- Mg8Rh2Au (space group C2/m), (001) surface, 12.4 Å film: LDA (remark: doubtful) N(E) within ~0.2 eV of EF 0.350 states/eV per atom
- V5RhPt4 (space group P4/mmm), (110) surface, 7.6 Å film: HSE12s N(E) within ~0.2 eV of EF 0.907 states/eV per atom
- trigonal Pd7Ag2 (space group P-31m, #162), (10-11) face, 10.6 Å thick layer: PBEsol N(E) within ~0.2 eV of EF 1.512 states/eV per atom
- cubic MgMnRhPt (space group F-43m, #216), (110) face, 8.6 Å thick layer: r2SCAN N(E) within ~0.2 eV of EF 0.516 states/eV per atom, spin polarization around the Fermi energy 10.88 %, largest atomic spin magnetic moment 4.098 μB
- tetragonal Pd2Al (space group I4/mmm, #139), (100) face, 13.2 Å thick layer: r2SCAN (remark: doubtful) N(E) within ~0.2 eV of EF 0.374 states/eV per atom
- monoclinic W2Pt4Ni3 (space group C2/m, #12), (001) face, 15.1 Å thick layer: PBEsol N(E) within ~0.2 eV of EF 0.645 states/eV per atom
- hexagonal Sc2CoAl3 (space group P63/mmc, #194), (10-10) face, 9.1 Å thick layer: PBEsol N(E) within ~0.2 eV of EF 0.702 states/eV per atom
- rhombohedral Mo2GaC (space group R3m, #160), (11-20) face, 6.0 Å thick layer: r2SCAN N(E) within ~0.2 eV of EF 0.804 states/eV per atom
- tetragonal WFe2Al (space group P4/mmm, #123), (110) face, 16.1 Å thick layer: HSE06 N(E) within ~0.2 eV of EF 0.270 states/eV per atom
- rhombohedral Ti4TaRu3Cu2 (space group R3m, #160): PBEsol N(E) within ~0.2 eV of EF 0.645 states/eV per atom, G_Hill 50.79 GPa, Young's modulus (Voigt–Reuss–Hill average) 140.6 GPa, elastic constant C11 292.2 GPa, elastic constant C12 172.7 GPa, elastic constant C13 142.4 GPa
- hexagonal HfCrP (space group P-62m, #189), (10-10) face, 17.0 Å thick layer: PBEsol N(E) within ~0.2 eV of EF 0.673 states/eV per atom, spin polarization around the Fermi energy -11.94 %, largest atomic spin magnetic moment 1.803 μB
- tetragonal YIr4Ge6 (space group I-42m, #121), (001) face, 8.9 Å thick layer: HSE06 N(E) within ~0.2 eV of EF 0.236 states/eV per atom
- FePt8 (space group I4/mmm), (100) surface, 8.3 Å film: PBEsol N(E) within ~0.2 eV of EF 1.337 states/eV per atom, spin polarization around the Fermi energy -3.10 %, largest atomic spin magnetic moment 3.245 μB
- Hf4CN (space group Cmmm), (010) surface, 15.1 Å film: r2SCAN N(E) within ~0.2 eV of EF 0.540 states/eV per atom
- rhombohedral PdNi2Si4 (space group R-3m, #166): N12 N(E) within ~0.2 eV of EF 0.278 states/eV per atom
- tetragonal Hf2CN (space group P4/nmm, #129): HSE03+SOC N(E) within ~0.2 eV of EF 0.158 states/eV per atom
- monoclinic W2SeTe3 (space group Pm, #6): HSE06+D3(BJ) N(E) within ~0.2 eV of EF 0.118 states/eV per atom
- CaPtGeSi2 (space group I4mm): r2SCAN N(E) within ~0.2 eV of EF 0.258 states/eV per atom
- hexagonal Ti2TaCu6 (space group P6/mmm, #191), (11-20) face, 10.9 Å thick layer: SG4 N(E) within ~0.2 eV of EF 0.761 states/eV per atom
- YbTl3, (111)-oriented film, ca. 8 Å thick, outermost thallium exchanged for platinum: MVS (remark: doubtful) N(E) within ~0.2 eV of EF 0.399 states/eV per atom
- TiIr2RhAl4 (space group R-3m), (11-20) surface, 8.5 Å film: HSE06 (remark: not the ground state) N(E) within ~0.2 eV of EF 0.336 states/eV per atom, spin polarization around the Fermi energy -2.66 %
- tetragonal vanadium dioxide (VO2) (space group I4/m, #87), (101) face, 8.1 Å thick layer: LDA N(E) within ~0.2 eV of EF 0.432 states/eV per atom, spin polarization around the Fermi energy 81.67 %, largest atomic spin magnetic moment 1.565 μB
- TaCo6Ge6 (space group P6/mmm), (10-11) surface, 11.2 Å film: PBEsol N(E) within ~0.2 eV of EF 0.680 states/eV per atom
- tetragonal LaYAgAl (space group P4mm, #99): LDA N(E) within ~0.2 eV of EF 0.770 states/eV per atom, mean carrier speed at the Fermi energy 3.011 10⁵ m/s
- HfZrTa2Si2 (space group I4mm), (100) surface, 3.8 Å film: rev-vdW-DF2 N(E) within ~0.2 eV of EF 1.343 states/eV per atom
- cubic Ir6Al2B (space group Fm-3m, #225), (111) face, 18.1 Å thick layer: r2SCAN+rVV10 N(E) within ~0.2 eV of EF 0.581 states/eV per atom
- tetragonal Ba2MoO4 (space group I4/mmm, #139): HSE06 N(E) within ~0.2 eV of EF 0.278 states/eV per atom
- Cu2InSn (space group Pmmn), (001) surface, 14.3 Å film: LDA N(E) within ~0.2 eV of EF 0.384 states/eV per atom
- TiHfCN (space group P4/mmm), (110) surface, 11.0 Å film: r2SCAN N(E) within ~0.2 eV of EF 0.234 states/eV per atom
- orthorhombic MnFe3Co2 (space group Cmmm, #65), (010) face, 17.9 Å thick layer: HSE06 N(E) within ~0.2 eV of EF 0.283 states/eV per atom, spin polarization around the Fermi energy -29.44 %, largest atomic spin magnetic moment 3.594 μB
- monoclinic MgSc2Br6 (space group C2/m, #12), freestanding sheet, layer count 3: LDA N(E) within ~0.2 eV of EF 0.643 states/eV per atom
- cubic ScNi2Al (space group Fm-3m, #225), (110) face, 6.3 Å thick layer: r2SCAN (remark: doubtful) N(E) within ~0.2 eV of EF 0.650 states/eV per atom